Compound & Space group & Functional & Result \\
\hline
In₂BaTe₄ & Cccm & r²SCANh & theoretical E_g^dir 1.97 eV; theoretical E_g (with SOC) 1.62 eV; density ρ 5.36 g/cm³; decomposition energy ΔE_d (compound minus competing phases) -58 meV/atom \\
MgAg₂GeTe₄ & I4̄2m & r²SCAN+rVV10 & theoretical E_g^dir 0.35 eV \\